{"compound": "amorphous InGaZnO4 of low density (4.75 g/cm³)", "system": "O atom (neighbours Ga at 1.85 Å (which has 4 O), Zn at 1.91 Å (3 O), Ga at 1.92 Å (3 O); 3.1 Å from the defect) at an O vacancy (charge +1; the missing O was bonded to 1 Ga and 2 Zn; nearest metals Ga at 1.8 Å, Zn at 2.6 Å, Zn at 2.8 Å, In at 3.0 Å and Ga at 3.7 Å)", "method": "HSE06 on r²SCAN geometries", "remark": "a learned potential made the glass; this form is never the stable one in HSE06", "atomic s spin population ρ_s in the PAW sphere [electrons]": 0.011, "p component of the local spin magnetization in the PAW sphere [electrons]": 0.063}
{"compound": "α-cristobalite SiO2(101) with 4.9 single silanols per nm²", "system": "band of the umbrella of CH3 bonded to N (4 modes per cell) at the reacting site before the step O-Hf(C5H5)(NMe2)2* → O-HfH(C5H5)(NMe2)* + MeN=CH2 (earlier: HfCp(NMe2)3 binds at O-H and loses NMe2 as HNMe2), 1.6 nm² cell", "method": "r²SCAN+rVV10", "remark": "not checked against measurements", "absolute IR intensity A per cell (E-field perpendicular to the surface) [km/mol]": 0.3}
{"compound": "O adatom on the Rh(111) surface with an initial C areal density of 4.0 nm⁻²", "system": "1.01 nm² cell", "method": "r²SCAN+rVV10//rev-vdW-DF2", "remark": "the same calculation in rev-vdW-DF2 missed its lab check on clean surfaces; the slab's lower magnetic state isn't used", "ΔE_f [H₂O(g)/H₂(g) reference] [eV]": 0.52, "adsorption energy difference from the bare surface (positive if weaker) [eV]": 0.35}
{"compound": "dissociation of adsorbed AlHCl into adsorbed AlCl and H on the Al/Rh-terminated RhAl(110) surface", "method": "harmonic transition-state theory on rev-vdW-DF2", "remark": "this method missed its lab check on barriers", "log10(k_rev/s⁻¹) at 300 °C, per site at unit coverages": 11.9}